When Sr2NbTiO6 [P4/mmm] (+4.5% biaxial strain in the (100) plane) is calculated with PET-OMAD-S (machine-learned potential), the energy relative to the unstrained structure is 53.71 meV/atom and the mean biaxial stress (tension positive) is 14.08 GPa.

When CoAl3 [Pm-3m] (+1.2% uniaxial strain along [111]) is calculated with DFT (PBEsol), the wavenumber of the lowest-lying optical phonon at the Brillouin zone centre (negative if imaginary) is 131.6 1/cm.

When a free-standing 2D crystal of ordered In$_{0.5}$Ga$_{0.5}$Te is calculated with DFT (PBE), the mean in-plane stiffness (2D Young's modulus) is 44.58 N/m.

When fluorite CaF$_{2}$ (ε$_{biax}$ = +2% in the (001) plane, all other strains zero) is calculated with DFT (PBE), the calculated bandgap energy is 6.84 eV. Experiment gives unstrained CaF2 (fluorite, Fm-3m) a band gap of 12.11 eV (298 K).

When ZrVS$_{4}$ [Pc] (ferromagnetically ordered) is calculated with DFT (PBEsol), the net magnetization is 0.17 μB per atom.

When CdHgSe2 [P-4m2] (+0.5% biaxial strain in the (001) plane) is calculated with DFT (PBEsol), the energy relative to the unstrained structure is 0.106 meV/atom and the mean biaxial stress (tension positive) is 0.162 GPa.

We ran PET-OMat-S (machine-learned potential) on Ge3C [P63mc] and found that its atomic volume is 17.6 Å³/atom.

When rhombohedral LaNiO$_{3}$ is calculated with RPBE, the net magnetization is 0.11 μB per atom.